First-principles data

## MgMn6Sn6 in P6/mmm
DFT-PBE results
volume per atom: 17.7 A^3/atom